We ran DFT-HSE06 on HgBeS2 (010) in Pmn21 (22.9 Å film) and found that its theoretical Eg (direct) is 2.039 eV.
We ran DFT-PBEsol on ZnHf3P in Cmcm and found that its cell volume per atom is 18.6 Å³/atom.
We ran MACE-MPA-0 (machine-learned potential) on NiPd5 (10-10) in R32 (8.1 Å film) and found that its E_surf is 1.59 J/m².
When substitutional germanium on the nitrogen site (GeN) in AgNCO in P21/m (1 in 8) is calculated with HSE06+D3(BJ), the theoretical largest gap near EF is 1.635 eV, the theoretical energy of the lowest unoccupied state relative to the highest occupied state is 1.297 eV, the total spin moment ms of the cell is 1 Bohr magnetons and the largest local magnetic moment (spin contribution) is 0.201 Bohr magnetons.
When chalcopyrite-type CuPN2 is calculated with DFT-HSE06, the theoretical largest gap near EF is 3.295 eV and the theoretical energy of the lowest unoccupied state relative to the highest occupied state is 3.295 eV.
When uranium diboride in P6/mmm is calculated with DFT-HSE06, the DOS within ~0.4 eV of EF is 0.561 states/eV per atom.
When SnRbCl2I (110) in P-1 (13.8 Å film) is calculated with DFT-HSE06, the theoretical band-gap energy is 3.70 eV.
We ran HISS on Ti2Ni in Fd-3m and found that its DOS within ~0.4 eV of EF is 0.236 states/eV per atom.
When TiMoAl6 in P4/mmm is calculated with DFT-PBEsol, the DOS within ~0.4 eV of EF is 0.390 states/eV per atom.
When Fe substituting for Sn (next to 5 As and 1 S) in Sn4As3S in Cmmm (1 in 16) is calculated with DFT-HSE06, the total spin moment ms of the cell is 3.213 Bohr magnetons and the largest local magnetic moment (spin contribution) is 3.395 Bohr magnetons.
We ran HISS on MnPdSrGe2 in I-4m2 and found that its DOS within ~0.2 eV of EF is 0.324 states/eV per atom, its spin polarization around the Fermi energy is 18.69 % and its largest local magnetic moment (spin contribution) is 4.194 Bohr magnetons.
We ran DFT-HSE06 on the (11-20) surface of MnNiSn in P63/mmc (8.6 Å film) and found that its WF is 4.40 eV.
We ran BEEF-vdW on MoWTa2 (110) in P4/mmm (6.8 Å film) and found that its DOS within ~0.2 eV of EF is 1.049 states/eV per atom.
When the (100) surface of MgZnSe2 in Pmn21 (10.2 Å film) is calculated with DFT-HSE06, the ionization potential is 6.55 eV.
We ran TM on a neutral gold monovacancy (VAu) in Al3AuY3Si2 in P31m (54-atom cell, from the pure elements) (remark: doubtful: it includes the strain energy of another functional's geometry) and found that its ΔEf is 1.34 eV.
We ran DFT-PBEsol on CoSc (110) in Pm-3m (8.7 Å film) (remark: doubtful) and found that its E_surf is 1.99 J/m².